{"compound": "CaPtIn5", "space_group": "P4/mmm", "system": "Fe substituting for Pt, 1 in 4", "method": "HSEsol", "near-Fermi-level density of states (DOS, window half-width ≈ 0.4 eV) [states/eV per atom]": 0.306, "degree of spin polarisation around E_F [%]": -3.30, "total spin moment m_s of the cell [Bohr magnetons]": 2.498, "largest on-site spin moment [Bohr magnetons]": 2.903}
{"compound": "CsK2Br3", "space_group": "Immm", "system": "(010) surface, 13.7 Å film", "method": "r2SCAN", "surface energy γ [J/m^2]": 0.1}
{"compound": "YCo4Sn2Ge4 (yttrium cobalt tin germanide)", "space_group": "I-42m, #121", "system": "(100) slab, 9.8-Å-thick slab", "method": "HSE06", "near-Fermi-level density of states (DOS, window half-width ≈ 0.2 eV) [states/eV per atom]": 0.202}
{"compound": "KIBr2", "space_group": "R-3m", "system": "(11-20) surface, 7.9 Å film", "method": "HSE06", "ionization energy [eV]": 6.4}
{"compound": "CuAg5Al9 intermetallic", "space_group": "C2, #5", "method": "EAM (force field)", "remark": "doubtful: it relaxed to a cell whose proportions differ from the given one's by over 8%", "bulk modulus K [GPa]": 107}
{"compound": "SrMg3Cu", "space_group": "P21/m", "method": "r2SCAN", "near-Fermi-level density of states (DOS, window half-width ≈ 0.4 eV) [states/eV per atom]": 0.511}
{"compound": "Ta2CN (11-20) surface", "space_group": "P-6m2, #187", "system": "8.9-Å-thick slab", "method": "LDA", "remark": "doubtful: it includes the strain energy of another functional's geometry", "surface energy γ [J/m^2]": 3.3}
{"compound": "double perovskite Sr2FeMoO6 (100) surface", "space_group": "I4/m, #87", "system": "8.3-Å-thick slab", "method": "LDA", "remark": "doubtful", "magnetic moment per atom [Bohr magnetons per atom]": 0.4}
{"compound": "Al8Si (aluminum silicide)", "space_group": "I4/mmm, #139", "method": "HSE06", "remark": "doubtful", "near-Fermi-level density of states (DOS, window half-width ≈ 0.2 eV) [states/eV per atom]": 0.367}
{"compound": "Nb2MoReS8 (niobium molybdenum rhenium sulfide)", "space_group": "Imm2, #44", "system": "bismuth on the sulfur site (site 3 of 4), substitution level 1/16", "method": "r²SCAN+D3(BJ)", "remark": "doubtful: the average over energy may be far from the value at the Fermi level itself, and can even change the other way", "near-Fermi-level density of states (DOS, window half-width ≈ 0.4 eV) [states/eV per atom]": 0.490}
{"compound": "KNaRu2O6 (potassium sodium ruthenium oxide)", "space_group": "C2/c, #15", "system": "barium on the potassium site, substitution level 1/4", "method": "HSE06", "remark": "not the ground state", "energy of substitution [eV]": -2.1}
{"compound": "BaCaAs2", "space_group": "P-6m2", "system": "(11-20) surface, 11.8 Å film", "method": "HISS+SOC", "EA [eV]": 2.7}